First-principles data

PBE run on BaSrSi4 [P2/m, #10], As-for-Si substitution (As_Si) (site 1 of 2), 1 in 16 (remark: doubtful: it includes the strain energy of another functional's geometry) finished: substitution energy = -0.04 eV
AM05 run on C15 ZrMo2, Mn-for-Mo substitution (Mn_Mo), 1 in 16 (remark: doubtful: it includes the strain energy of another functional's geometry) finished: substitution energy = 0.08 eV
SevenNet-0 (machine-learned potential) run on C15 ZrV2 [Fd-3m, #227], Co-for-vanadium substitution (Co_V), 1 in 16 finished: substitution energy = -1.17 eV
MACE-MPA-0 (machine-learned potential) run on demicheleite-(Br) (BiSBr) [Pnma], Hf substituting for Bi, 1 in 8 (remark: doubtful: it includes the strain energy of another functional's geometry) finished: substitution energy = -2.20 eV
PET-OMat-S (machine-learned potential) run on Ti2CrCN2 [P-3m1, #164], S-for-C substitution (S_C), 1 in 4 finished: substitution energy = 0.79 eV
PBE+D3(BJ) run on W2Mo2S7Se [P3m1, #156], Cl-for-Se substitution (Cl_Se), 1 in 4 finished: substitution energy = 0.71 eV
PBEsol run on pyrite-type NiS2 [Pa-3], Sn substituting for Ni, 1 in 8 finished: substitution energy = 1.45 eV
PBE run on TaSiC2 [P3m1], Sc substituting for Ta (site 1 of 4), 1 in 12 (remark: doubtful: it includes the strain energy of another functional's geometry) finished: substitution energy = -0.77 eV
r2SCAN run on monoclinic LiBO2, N-for-O substitution (N_O) (4-fold site), 1 in 16 finished: substitution energy = 5.23 eV
LDA run on GaB2P3 [I-4m2], S substituting for P (next to 2 B), 1 in 15 (remark: doubtful: it includes the strain energy of another functional's geometry) finished: substitution energy = 0.54 eV
SevenNet-0 (machine-learned potential) run on SrSnF4 [R-3m, #166], S-for-F substitution (S_F) (next to 3 Sn and 1 Sr), 1 in 16 finished: substitution energy = 3.71 eV
r2SCAN run on InAl5N6 [P31m, #157], Zn-for-Al substitution (Zn_Al) (site 1 of 2), 1 in 15 finished: substitution energy = 4.68 eV
SevenNet-0+D3(BJ) (machine-learned potential) run on HfTi3O8 [P2], Nb substituting for Ti (site 2 of 3), 1 in 6 finished: substitution energy = 1.74 eV
r2SCAN run on GaAl2As3 [P3m1, #156], In-for-Ga substitution (In_Ga) (site 2 of 2), 1 in 8 (remark: doubtful: it includes the strain energy of another functional's geometry) finished: substitution energy = 0.28 eV
LAK run on W7Mo [C2/m], Zr substituting for W (site 3 of 4), 1 in 21 (remark: doubtful: it includes the strain energy of another functional's geometry) finished: substitution energy = 0.30 eV
WC run on HfTaNbC3 [P3m1, #156], Zr-for-Nb substitution (Zr_Nb), 1 in 4 (remark: doubtful: it includes the strain energy of another functional's geometry) finished: substitution energy = -0.73 eV
vdW-DF-cx run on RuNiSi4 [P4/mmm, #123], Pd-for-Ru substitution (Pd_Ru), 1 in 4 (remark: doubtful: it includes the strain energy of another functional's geometry) finished: substitution energy = 0.02 eV
r2SCAN run on LiRuN [P63mc, #186], Mn-for-Ru substitution (Mn_Ru), under +1.6% of biaxial strain in the (0001) plane (on the ordered crystal's own axes), 1 in 8 (remark: doubtful: it includes the strain energy of another functional's geometry) finished: substitution energy = -0.07 eV
AM05 run on Sc3AlN4 [Pm-3m, #221], S-for-N substitution (S_N) (next to 6 Sc), 1 in 16 (remark: doubtful: it includes the strain energy of another functional's geometry) finished: substitution energy = 2.10 eV
PET-OMat-S (machine-learned potential) run on SnSi2 [P3m1, #156], Mg-for-Si substitution (Mg_Si) (site 6 of 8), 1 in 32 finished: substitution energy = 1.04 eV
PET-OMAD-S (machine-learned potential) run on Ta5NbC6 [P2/m, #10], Mo-for-Ta substitution (Mo_Ta) (site 3 of 3), 1 in 10 finished: substitution energy = 1.60 eV
r2SCAN run on RhAl2 [Fm-3m, #225], Ni-for-Al substitution (Ni_Al), 1 in 16 (remark: doubtful) finished: substitution energy = 1.54 eV
PBEsol run on AlTlS2 [P63/mmc, #194], In-for-Al substitution (In_Al), 1 in 8 finished: substitution energy = 1.50 eV
SevenNet-l3i5 (machine-learned potential) run on wurtzite CdS, Ag-for-Cd substitution (Ag_Cd), 1 in 18 finished: substitution energy = 1.43 eV
PET-OMat-S (machine-learned potential) run on Nb4AsP3 [Cc, #9], Ge-for-P substitution (Ge_P) (site 2 of 3), 1 in 12 finished: substitution energy = 1.57 eV
PBEsol run on CaHgBi [F-43m, #216], Cd-for-Hg substitution (Cd_Hg), 1 in 8 finished: substitution energy = 0.27 eV
PBEsol run on Ca4BiAs [I4mm, #107], Si-for-As substitution (Si_As), 1 in 5 finished: substitution energy = 1.70 eV
r2SCAN run on TiHfCN [R3m], Ta substituting for Hf, 1 in 7 (remark: doubtful) finished: substitution energy = 1.12 eV
PET-OMAD-S (machine-learned potential) run on shandite Rh3Sn2S2 [R-3m, #166], Bi-for-S substitution (Bi_S), 1 in 8 finished: substitution energy = 1.69 eV
optB86b-vdW run on WSiC2 [P63mc, #186], Cr-for-W substitution (Cr_W), 1 in 8 (remark: doubtful: it includes the strain energy of another functional's geometry) finished: substitution energy = 0.00 eV
PBE+D3(BJ) run on CdI2-type MgBr2, Te-for-Br substitution (Te_Br), under -0.5% of biaxial strain in the (0001) plane, 1 in 18 finished: substitution energy = 3.37 eV
PET-OMAD-S (machine-learned potential) run on Ge [P43212], P substituting for Ge (site 1 of 2), 1 in 24 finished: substitution energy = 0.12 eV